Relaxed structures from a DFT study of these cases:
- a Ge dangling bond (backed by two Ge and one O) with added OH near the interface of Al2O3 on Ge(001)
- a Ge dangling bond (backed by two Ge and one O) near the interface of Al2O3 on Ge(001)

They can include metastable forms and reference structures, such as a clean host or a free molecule. Learned potentials proposed many of the starting structures, and made any amorphous part.

A periodic cell (Al52Ge96H4O91), relaxed in r2SCAN:
243
Lattice="11.3521 0 0 0 11.3521 0 0.9681 0.4424 29.8057" pbc="T T T"
O 2.03 9.403 0.049
O 8.432 8.743 0.058
Ge 1.989 1.963 0.543
Ge 4.307 4.253 0.487
Ge 4.87 10.597 0.5
Ge 7.393 1.393 0.688
Ge 10.461 4.809 0.776
Ge 7.37 7.435 0.78
Ge 0.923 6.447 0.936
Ge 9.785 9.692 0.872
Ge 5.905 2.943 1.902
Ge 0.204 2.991 1.947
Ge 3.22 0.34 1.977
Ge 2.973 5.688 2.028
Ge 5.724 8.744 1.956
Ge 8.736 5.855 2.107
Ge 0.145 8.459 2.088
Ge 8.678 0.034 2.201
Ge 1.654 10.097 3.264
Ge 10.194 1.515 3.412
Ge 7.256 4.398 3.383
Ge 4.373 7.229 3.362
Ge 4.575 1.614 3.519
Ge 1.657 4.256 3.516
Ge 7.224 9.976 3.535
Ge 10.088 7.225 3.637
Ge 0.277 0.113 4.816
Ge 8.729 2.966 4.794
Ge 5.858 5.838 4.803
Ge 3.01 8.675 4.792
Ge 5.909 0.126 4.918
Ge 3.092 2.928 4.947
Ge 0.224 5.74 4.888
Ge 8.671 8.636 4.985
Ge 1.663 1.498 6.316
Ge 7.352 1.553 6.286
Ge 10.145 4.346 6.275
Ge 4.49 4.419 6.285
Ge 1.625 7.229 6.256
Ge 7.268 7.186 6.328
Ge 4.452 10.049 6.261
Ge 10.166 10.085 6.274
Ge 8.778 0.151 7.71
Ge 11.574 2.947 7.69
Ge 5.919 2.983 7.685
Ge 3.067 5.831 7.687
Ge 8.745 5.775 7.694
Ge 11.561 8.636 7.685
Ge 5.874 8.652 7.699
Ge 3.082 11.444 7.72
Ge 4.511 1.539 9.116
Ge 10.188 1.552 9.139
Ge 1.651 4.388 9.102
Ge 7.355 4.364 9.115
Ge 4.479 7.237 9.112
Ge 10.155 7.207 9.126
Ge 1.646 10.039 9.098
Ge 7.332 10.067 9.106
Ge 3.049 2.934 10.519
Ge 8.765 2.958 10.547
Ge 5.942 5.823 10.471
Ge 3.052 8.637 10.512
Ge 8.741 8.644 10.537
Ge 11.632 11.486 10.51
Ge 5.965 0.16 10.554
Ge 11.608 5.808 10.553
Ge 4.521 4.391 11.824
Ge 4.472 10.074 11.88
Ge 10.197 10.102 11.892
Ge 1.653 1.516 12.011
Ge 7.404 1.557 12.026
Ge 10.215 4.34 11.958
Ge 7.311 7.211 11.958
Ge 1.667 7.263 11.986
Ge 5.908 3.05 13.306
Ge 3.152 5.778 13.269
Ge 8.798 5.784 13.321
Ge 5.839 8.668 13.309
Ge 11.605 8.765 13.362
Ge 3.116 11.435 13.4
Ge 8.927 11.505 13.419
Ge 11.532 2.867 13.465
Ge 7.334 10.083 14.606
Ge 4.644 1.492 14.72
Ge 1.784 4.312 14.652
Ge 10.179 7.298 14.681
Ge 7.424 4.335 14.769
Ge 4.463 7.203 14.768
Ge 1.631 10.152 14.93
Ge 10.123 1.612 15.151
Ge 11.747 5.88 15.846
Ge 6.449 0.5 15.975
Ge 6.262 6.074 16.014
Ge 8.55 8.567 16.019
Ge 3.113 2.793 16.1
Ge 2.775 8.362 16.166
Ge 7.947 2.486 16.342
Ge 0.583 0.444 16.585
O 7.493 7.224 16.675
O 1.48 7.067 16.826
H 11.026 5.19 17.015
O 1.792 1.905 17.093
O 6.41 3.195 17.345
O 9.116 9.493 17.358
H 5.925 11.522 17.358
O 3.591 9.103 17.483
O 3.598 3.556 17.64
O 5.767 5.879 17.741
O 8.747 2.368 18.014
O 11.749 10.998 18.101
O 6.461 9.127 18.207
Al 5.265 4.236 18.396
Al 1.888 3.16 18.581
Al 1.032 6.777 18.602
Al 6.587 7.349 18.624
Al 4.77 9.145 18.733
O 1.73 5.111 18.827
Al 7.1 2.454 18.937
O 11.455 3.083 18.959
Al 8.399 9.356 18.975
O 5.828 1.305 19.115
O 1.336 8.336 19.208
O 10.792 6.224 19.328
O 8.165 7.574 19.41
Al 11.757 9.784 19.41
Al 9.916 2.241 19.508
O 6.64 3.974 19.713
O 5.06 7.676 19.658
O 4.387 4.754 19.84
O 10.111 9.154 19.82
O 4.486 10.415 19.933
Al 11.255 4.599 20.026
O 7.757 10.681 19.961
Al 6.067 11.315 20.107
O 2.513 3.019 20.241
O 8.164 1.93 20.297
Al 9.835 7.436 20.337
Al 2.743 4.952 20.361
O 10.304 0.72 20.529
O 9.821 3.764 20.663
O 1.406 10.694 20.734
Al 5.657 4.414 21.131
O 3.016 6.577 21.152
Al 3.159 10.464 21.161
Al 8.532 0.358 21.297
O 1.095 4.984 21.295
Al 4.577 7.53 21.412
Al 8.463 3.141 21.577
Al 11.637 0.442 21.654
O 5.705 6.096 21.708
O 11.231 7.396 21.728
O 6.42 0.326 21.835
O 8.855 6.934 21.826
Al 2.745 2.375 21.875
O 3.525 0.685 21.999
Al 1.453 6.622 21.968
O 6.353 8.477 22.021
O 4.641 3.248 22.069
O 3.62 9.041 22.122
O 7.309 4.199 22.329
Al 7.143 6.928 22.255
O 1 1.882 22.351
O 8.867 1.696 22.543
O 8.582 10.353 22.583
Al 5.062 0.71 22.935
Al 6.883 9.845 22.966
Al 10.117 7.088 23.067
O 11.282 10.903 23.167
O 2.606 3.262 23.495
O 1.72 6.675 23.637
O 5.326 10.472 23.664
Al 4.327 3.451 23.804
O 7.442 6.391 23.933
Al 9.769 10.239 23.939
Al 4.085 9.148 23.968
Al 0.938 2.683 24.076
Al 7.137 4.56 24.084
O 4.51 7.468 24.126
O 10.073 8.457 24.172
O 4.841 1.813 24.307
Al 8.886 1.831 24.254
O 10.412 5.791 24.295
O 10.309 2.885 24.459
O 5.339 4.742 24.531
O 7.38 2.732 24.563
Al 1.069 10.906 24.556
O 7.311 9.077 24.659
O 2.592 10.01 24.656
Al 0.809 5.911 24.793
O 8.99 11.552 24.963
O 1.336 1.223 25.095
O 0.9 4.218 25.226
Al 7.689 7.43 25.331
Al 9.938 4.388 25.42
Al 4.912 6.351 25.357
O 11.239 10.077 25.608
O 8.155 4.686 25.683
Al 10.749 8.264 25.941
O 4.823 9.473 25.912
Al 5.128 1.466 26.043
Al 6.457 9.963 25.96
O 12.104 7.03 26.185
O 6.535 11.723 26.233
Al 7.281 3.219 26.314
O 6.329 6.933 26.421
O 9.079 7.591 26.386
Al 3.255 10.127 26.359
O 3.723 0.546 26.536
O 2.769 3.053 26.7
O 3.78 5.902 26.679
Al 8.373 11.66 26.706
Al 2.116 1.402 26.822
O 5.625 2.978 26.818
O 8.476 2.13 26.933
Al 0.928 3.811 26.997
O 10.455 4.039 27.08
O 2.87 8.586 27.229
O 7.864 9.909 27.194
Al 2.2 6.831 27.322
O 1.685 10.938 27.304
Al 11.239 10.57 27.442
O 11.922 2.143 27.54
Al 3.516 4.332 27.584
O 9.943 11.726 27.565
O 10.672 8.908 27.664
Al 10.111 2.256 27.778
O 1.819 5.072 27.867
Al 8.931 8.641 27.887
H 5.776 11.153 28.061
Al 6.27 6.897 28.23
O 5.195 10.681 28.683
O 6.029 5.263 28.83
O 7.907 7.463 28.852
Al 3.637 8.576 28.85
O 2.584 1.318 29.035
O 2.445 7.229 29.1
O 5.18 7.897 29.078
Al 2.043 11.02 29.085
H 10.949 5.017 29.162
O 11.663 10.829 29.33
O 9.538 2.552 29.443
O 3.915 3.735 29.388
O 7.197 0.702 29.702

A periodic cell (Al52Ge96H4O91), relaxed in r2SCAN:
243
Lattice="11.3521 0 0 0 11.3521 0 0.9681 0.4424 29.8057" pbc="T T T"
O 6.603 0.064 0.097
O 8.484 8.749 0.071
Ge 4.962 10.825 0.409
Ge 4.314 4.216 0.545
Ge 2.017 1.952 0.575
Ge 10.563 4.934 0.718
Ge 7.581 1.406 0.778
Ge 1.106 6.538 0.813
Ge 7.416 7.464 0.822
Ge 9.822 9.724 0.902
Ge 5.191 8.399 1.042
Ge 5.982 2.936 1.897
Ge 0.22 3.042 1.918
Ge 3.332 0.396 2.032
Ge 2.979 5.648 2.081
Ge 8.843 5.92 2.139
Ge 0.224 8.48 2.056
Ge 8.751 11.377 2.333
Ge 4.43 7.288 3.201
Ge 1.726 10.139 3.243
Ge 7.125 9.814 3.322
Ge 10.277 1.55 3.427
Ge 7.344 4.422 3.355
Ge 1.658 4.238 3.531
Ge 4.679 1.654 3.574
Ge 10.197 7.273 3.659
Ge 5.942 5.918 4.71
Ge 3.105 8.706 4.724
Ge 6.044 0.078 4.846
Ge 0.369 0.163 4.816
Ge 8.793 2.986 4.794
Ge 0.293 5.762 4.909
Ge 8.717 8.746 4.899
Ge 3.159 2.968 4.954
Ge 4.562 4.5 6.233
Ge 1.719 7.266 6.224
Ge 4.533 10.084 6.218
Ge 10.227 10.121 6.242
Ge 1.746 1.527 6.326
Ge 7.402 1.554 6.256
Ge 10.194 4.373 6.277
Ge 7.365 7.243 6.261
Ge 5.971 3.017 7.634
Ge 0.275 8.668 7.644
Ge 8.839 0.18 7.692
Ge 0.275 2.967 7.683
Ge 8.784 5.807 7.671
Ge 3.135 5.868 7.671
Ge 5.937 8.668 7.654
Ge 3.154 11.452 7.705
Ge 4.566 1.572 9.086
Ge 10.235 1.575 9.132
Ge 1.706 4.415 9.081
Ge 7.396 4.387 9.089
Ge 10.209 7.237 9.091
Ge 4.543 7.269 9.094
Ge 1.698 10.059 9.08
Ge 7.381 10.087 9.076
Ge 6.01 0.18 10.527
Ge 3.091 2.949 10.5
Ge 8.799 2.979 10.531
Ge 5.983 5.837 10.456
Ge 11.645 5.828 10.527
Ge 3.097 8.654 10.496
Ge 8.784 8.66 10.515
Ge 11.673 11.498 10.495
Ge 4.559 4.404 11.812
Ge 10.248 4.36 11.942
Ge 7.35 7.222 11.942
Ge 4.509 10.096 11.862
Ge 10.226 10.121 11.878
Ge 1.686 1.53 11.996
Ge 7.436 1.571 12.01
Ge 1.697 7.279 11.966
Ge 3.171 5.783 13.248
Ge 5.932 3.05 13.3
Ge 8.824 5.789 13.319
Ge 5.87 8.681 13.29
Ge 11.621 8.772 13.346
Ge 11.55 2.872 13.449
Ge 3.14 11.443 13.387
Ge 8.948 11.519 13.411
Ge 1.802 4.316 14.634
Ge 7.354 10.094 14.601
Ge 4.652 1.5 14.719
Ge 4.474 7.215 14.743
Ge 10.192 7.312 14.681
Ge 7.45 4.327 14.77
Ge 1.643 10.158 14.911
Ge 10.126 1.629 15.145
Ge 11.765 5.884 15.825
Ge 6.45 0.499 15.976
Ge 6.257 6.06 15.982
Ge 8.557 8.578 16.028
Ge 3.109 2.794 16.097
Ge 2.778 8.363 16.15
Ge 7.936 2.475 16.369
Ge 0.569 0.435 16.563
O 7.464 7.238 16.675
O 1.497 7.058 16.826
H 11.041 5.195 16.996
O 1.774 1.903 17.084
O 6.377 3.13 17.38
O 9.102 9.494 17.385
H 5.943 11.522 17.369
O 3.584 9.123 17.468
O 3.583 3.543 17.645
O 5.774 5.842 17.715
O 8.705 2.317 18.056
O 11.713 10.99 18.082
O 6.48 9.147 18.2
Al 5.25 4.216 18.394
Al 6.602 7.338 18.538
Al 1.847 3.13 18.568
Al 0.993 6.749 18.586
Al 4.785 9.17 18.688
O 1.685 5.076 18.813
Al 7.048 2.401 18.978
O 11.416 3.043 18.977
Al 8.344 9.361 18.99
O 5.771 1.274 19.237
O 1.271 8.315 19.197
O 10.751 6.196 19.33
O 8.137 7.563 19.396
Al 11.697 9.769 19.38
Al 9.87 2.208 19.526
O 5.059 7.666 19.571
O 6.615 3.945 19.735
O 4.367 4.756 19.832
O 10.061 9.153 19.839
O 4.456 10.382 19.933
Al 11.204 4.566 20.026
O 7.7 10.643 20.054
O 2.495 2.99 20.226
Al 6.018 11.286 20.233
O 8.11 1.871 20.345
Al 2.708 4.907 20.333
Al 9.783 7.421 20.328
O 10.268 0.681 20.545
O 9.77 3.726 20.674
O 1.361 10.687 20.694
Al 5.624 4.406 21.139
O 2.958 6.555 21.085
Al 3.096 10.461 21.092
O 1.06 4.946 21.287
Al 4.527 7.477 21.258
Al 8.557 11.65 21.341
Al 11.622 0.431 21.647
Al 8.409 3.108 21.599
O 5.651 6.106 21.704
O 11.17 7.36 21.718
O 8.775 6.954 21.826
Al 2.728 2.373 21.876
Al 1.398 6.595 21.926
O 3.444 0.633 22.034
O 3.507 8.968 22.004
O 6.252 11.501 22.013
O 4.578 3.271 22.076
O 6.239 8.494 22.118
O 0.965 1.883 22.327
O 7.269 4.199 22.344
Al 7.071 6.96 22.288
O 8.828 1.657 22.566
O 8.498 10.322 22.672
Al 4.899 0.582 23.091
Al 10.048 7.079 23.056
Al 6.753 9.859 23.11
O 11.269 10.87 23.148
O 2.58 3.234 23.504
O 1.718 6.687 23.591
Al 4.303 3.431 23.826
Al 3.847 9.039 23.757
O 5.096 10.349 23.882
O 7.378 6.422 23.968
Al 9.757 10.226 23.96
Al 0.9 2.677 24.054
Al 7.118 4.562 24.103
O 10.392 5.766 24.243
O 10.019 8.438 24.169
Al 8.878 1.812 24.277
O 4.821 1.804 24.351
O 10.301 2.878 24.439
O 4.426 7.581 24.413
O 5.311 4.752 24.532
O 7.39 2.742 24.573
O 2.572 9.977 24.645
Al 1.039 10.889 24.55
Al 12.144 5.899 24.735
O 7.135 9.1 24.835
O 9.05 11.549 24.993
O 1.322 1.207 25.05
O 0.888 4.216 25.202
Al 9.937 4.384 25.406
Al 4.908 6.313 25.439
Al 7.646 7.459 25.374
O 11.228 10.039 25.59
O 8.155 4.696 25.688
Al 10.739 8.23 25.935
Al 5.185 1.437 26.106
O 6.595 11.694 26.099
O 12.044 6.952 26.156
Al 7.309 3.212 26.327
Al 6.41 9.952 26.271
O 9.06 7.624 26.389
Al 3.213 10.108 26.362
O 3.711 0.533 26.467
O 6.332 6.901 26.504
O 2.771 3.062 26.695
O 3.782 5.857 26.727
Al 8.392 11.644 26.723
Al 2.107 1.412 26.75
O 5.658 2.982 26.815
O 8.494 2.113 26.949
Al 0.915 3.819 26.981
O 2.716 8.498 27.023
O 4.866 9.521 26.96
O 10.45 4.032 27.063
O 1.683 10.951 27.249
Al 2.177 6.797 27.294
O 7.898 9.924 27.334
Al 11.258 10.538 27.441
O 11.933 2.139 27.485
Al 3.491 4.316 27.638
O 9.98 11.708 27.573
O 10.727 8.867 27.66
Al 10.137 2.24 27.779
O 1.789 5.07 27.89
Al 8.999 8.635 27.941
Al 6.464 6.828 28.291
Al 3.92 8.632 28.417
H 4.491 11.529 28.453
O 5.389 0.474 28.631
O 6.033 5.275 28.9
O 8.089 7.35 28.851
O 2.789 7.229 29.004
Al 2.09 11.012 29.029
O 2.555 1.327 29.066
H 10.938 5.082 29.158
O 5.446 8 29.205
O 11.742 10.739 29.315
O 3.927 3.729 29.398
O 3.37 9.966 29.409
O 9.654 2.563 29.455

A periodic cell (Al52Ge96H4O91), relaxed in r2SCAN:
243
Lattice="11.3521 0 0 0 11.3521 0 0.9681 0.4424 29.8057" pbc="T T T"
O 6.613 0.222 0.056
O 8.535 8.747 0.098
Ge 4.407 4.224 0.476
Ge 2.08 1.958 0.555
Ge 5.132 10.736 0.554
Ge 7.629 1.49 0.78
Ge 10.621 4.882 0.754
Ge 1.103 6.546 0.812
Ge 7.483 7.438 0.827
Ge 9.882 9.714 0.885
Ge 6.014 2.966 1.93
Ge 3.384 0.393 1.996
Ge 0.336 3.052 1.95
Ge 3.105 5.748 1.961
Ge 5.848 8.79 1.961
Ge 8.878 5.87 2.116
Ge 0.268 8.49 2.072
Ge 8.872 0.094 2.264
Ge 4.489 7.267 3.345
Ge 1.783 10.14 3.251
Ge 7.371 4.436 3.394
Ge 10.361 1.583 3.457
Ge 1.789 4.335 3.489
Ge 7.353 10.028 3.533
Ge 4.685 1.666 3.567
Ge 10.218 7.256 3.631
Ge 0.42 0.154 4.831
Ge 8.833 2.996 4.81
Ge 5.965 5.88 4.801
Ge 3.112 8.697 4.782
Ge 6.017 0.152 4.931
Ge 0.341 5.774 4.889
Ge 3.192 2.999 4.953
Ge 8.794 8.679 4.975
Ge 1.782 1.546 6.327
Ge 7.449 1.584 6.298
Ge 10.246 4.385 6.276
Ge 4.592 4.47 6.294
Ge 7.377 7.228 6.317
Ge 1.723 7.266 6.261
Ge 4.547 10.073 6.259
Ge 10.277 10.128 6.271
Ge 3.179 0.119 7.723
Ge 8.867 0.175 7.713
Ge 0.307 2.972 7.693
Ge 6.003 3.011 7.688
Ge 8.831 5.805 7.692
Ge 3.153 5.864 7.694
Ge 0.295 8.665 7.686
Ge 5.962 8.674 7.695
Ge 4.593 1.566 9.121
Ge 10.263 1.582 9.143
Ge 1.728 4.414 9.103
Ge 7.433 4.394 9.113
Ge 10.229 7.237 9.125
Ge 4.558 7.267 9.116
Ge 1.723 10.07 9.095
Ge 7.408 10.091 9.104
Ge 3.112 2.948 10.52
Ge 8.824 2.977 10.549
Ge 6.006 5.838 10.472
Ge 11.666 5.824 10.549
Ge 3.114 8.658 10.511
Ge 8.8 8.658 10.539
Ge 0.342 11.502 10.509
Ge 6.032 0.175 10.555
Ge 4.579 4.405 11.825
Ge 4.526 10.093 11.878
Ge 10.244 10.124 11.889
Ge 1.704 1.531 12.011
Ge 7.456 1.572 12.027
Ge 10.268 4.358 11.959
Ge 7.363 7.223 11.961
Ge 1.714 7.281 11.978
Ge 5.945 3.047 13.312
Ge 3.187 5.784 13.256
Ge 8.838 5.787 13.329
Ge 5.877 8.676 13.305
Ge 11.632 8.771 13.353
Ge 3.153 11.438 13.397
Ge 8.966 11.52 13.422
Ge 11.564 2.868 13.46
Ge 1.815 4.315 14.635
Ge 7.366 10.093 14.601
Ge 4.661 1.495 14.729
Ge 10.202 7.312 14.687
Ge 7.458 4.331 14.775
Ge 4.478 7.217 14.756
Ge 1.647 10.158 14.916
Ge 10.131 1.635 15.154
Ge 11.77 5.877 15.823
Ge 6.459 0.491 15.979
Ge 6.261 6.06 15.983
Ge 8.559 8.575 16.028
Ge 3.112 2.789 16.098
Ge 2.77 8.359 16.154
Ge 7.925 2.48 16.37
Ge 0.567 0.435 16.561
O 7.471 7.233 16.667
O 1.495 7.052 16.824
H 11.041 5.181 16.986
O 1.768 1.905 17.079
O 6.366 3.135 17.366
O 9.091 9.504 17.38
H 5.959 11.527 17.378
O 3.565 9.129 17.47
O 3.578 3.547 17.64
O 5.769 5.844 17.711
O 8.691 2.317 18.05
O 11.706 10.984 18.073
O 6.46 9.139 18.183
Al 5.237 4.22 18.39
Al 6.584 7.338 18.543
Al 1.827 3.134 18.562
Al 0.981 6.742 18.585
Al 4.77 9.166 18.687
O 1.674 5.072 18.802
Al 7.032 2.4 18.97
O 11.395 3.042 18.969
Al 8.334 9.359 18.984
O 5.757 1.266 19.204
O 1.257 8.309 19.19
O 10.736 6.191 19.318
O 8.125 7.564 19.381
Al 11.683 9.764 19.374
Al 9.85 2.201 19.526
O 5.042 7.664 19.57
O 6.594 3.941 19.724
O 4.35 4.759 19.823
O 10.047 9.148 19.829
O 4.439 10.384 19.922
Al 11.18 4.561 20.023
O 7.68 10.639 20.039
O 2.478 2.99 20.212
Al 5.999 11.288 20.216
O 8.085 1.87 20.336
Al 2.692 4.904 20.33
Al 9.768 7.417 20.319
O 10.237 0.673 20.533
O 9.748 3.72 20.67
O 1.339 10.681 20.684
Al 5.605 4.401 21.133
O 2.938 6.55 21.082
Al 3.076 10.456 21.081
O 1.039 4.945 21.276
Al 4.508 7.474 21.261
Al 8.516 11.644 21.343
Al 11.59 0.419 21.633
Al 8.386 3.101 21.595
O 5.635 6.101 21.691
O 11.144 7.356 21.71
O 8.753 6.942 21.801
Al 2.703 2.364 21.858
Al 1.375 6.595 21.92
O 3.425 0.632 22.009
O 3.487 8.963 21.985
O 6.247 11.522 21.987
O 4.554 3.268 22.057
O 6.226 8.49 22.103
O 0.935 1.878 22.297
O 7.241 4.184 22.338
Al 7.053 6.954 22.276
O 8.8 1.651 22.559
O 8.47 10.317 22.671
Al 10.011 7.068 23.043
Al 4.885 0.584 23.061
Al 6.733 9.845 23.114
O 11.229 10.857 23.128
O 2.551 3.227 23.477
O 1.682 6.689 23.586
Al 3.831 9.032 23.741
Al 4.273 3.429 23.808
O 5.075 10.349 23.839
O 7.377 6.413 23.945
Al 0.866 2.672 24.019
Al 9.724 10.219 23.967
Al 7.091 4.556 24.099
O 10.354 5.745 24.216
O 9.965 8.419 24.167
O 4.796 1.802 24.323
Al 8.842 1.807 24.269
O 4.412 7.549 24.342
O 10.268 2.87 24.423
O 5.286 4.741 24.517
Al 1.007 10.87 24.521
O 7.355 2.731 24.581
O 2.542 9.971 24.603
Al 12.1 5.885 24.711
O 7.112 9.103 24.836
O 1.289 1.195 24.999
O 9.013 11.551 24.993
O 0.862 4.202 25.167
Al 9.902 4.372 25.391
Al 4.882 6.314 25.42
Al 7.617 7.452 25.358
O 11.183 10.03 25.561
O 8.128 4.683 25.68
Al 10.691 8.214 25.929
Al 5.141 1.428 26.074
O 11.969 6.916 26.144
O 6.56 11.705 26.12
Al 7.269 3.211 26.338
Al 6.381 9.957 26.287
Al 3.182 10.086 26.325
O 3.681 0.519 26.435
O 9.016 7.609 26.404
O 6.324 6.85 26.457
O 2.759 3.045 26.632
Al 2.087 1.4 26.673
O 3.755 5.843 26.706
Al 8.36 11.657 26.727
O 5.61 2.961 26.821
O 4.81 9.475 26.825
Al 0.901 3.8 26.943
O 2.667 8.455 26.933
O 8.461 2.124 26.974
O 10.438 4.02 27.04
O 1.645 10.955 27.195
Al 2.106 6.773 27.261
O 7.891 9.941 27.321
O 11.926 2.123 27.447
Al 11.227 10.542 27.412
Al 3.481 4.29 27.585
O 10.686 8.876 27.644
O 9.96 11.72 27.563
Al 10.13 2.246 27.761
O 1.777 5.03 27.862
Al 8.957 8.646 27.928
Al 6.401 6.805 28.263
Al 3.872 8.546 28.339
O 5.484 11.22 28.734
H 4.588 10.816 28.783
O 6.251 5.173 28.87
O 8.008 7.44 28.905
O 2.56 7.285 28.96
O 5.253 7.79 29.031
Al 2.088 11.042 28.958
O 2.562 1.347 29.069
H 11.009 5.048 29.187
O 3.317 9.932 29.291
O 11.745 10.756 29.287
O 3.97 3.75 29.367
O 9.714 2.607 29.453
